LDA run on rock-salt germanium carbide (Fm-3m, No. 225), -3% biaxial strain parallel to (001) (remark: without LO-TO splitting) finished: highest-frequency Γ mode without LO–TO splitting = 359 cm⁻¹
PET-OMat-S (machine-learned potential) run on LaIrSi3 (I4mm), -1% biaxial strain in the (001) plane (remark: without LO-TO splitting) finished: highest-frequency Γ mode without LO–TO splitting = 380 cm⁻¹
PBE+D3(BJ) run on trigonal titanium(IV) sulfide (TiS2) (P-3m1, No. 164) (remark: without LO-TO splitting) finished: highest-frequency Γ mode without LO–TO splitting = 383 cm⁻¹
SevenNet-l3i5 (machine-learned potential) run on cubic YTi3N (Pm-3m, No. 221) (remark: without LO-TO splitting) finished: highest-frequency Γ mode without LO–TO splitting = 170 cm⁻¹